Sc2CO [P4/mmm] by DFT (r2SCAN) => density 4.14 g/cm³, cohesive energy 6.73 eV/atom, states at Fermi level 0.10 per eV per atom